{"formula": "ScCoH₂", "sg": "#47", "xc": "PET-OMat-S (machine-learned potential)", "remark": "without LO-TO splitting", "highest Γ-point phonon frequency [1/cm]": 1509}
{"formula": "SrAl₂ZrO₆", "sg": "#123", "xc": "SevenNet-l3i5 (machine-learned potential)", "second-order elastic constant C44 [GPa]": 122.6, "Hill-averaged Poisson ratio": 0.251, "longitudinal sound speed in the polycrystalline material [km/s]": 7.996, "vt (polycrystal) [km/s]": 4.612, "Debye temperature from elastic constants [K]": 700.2}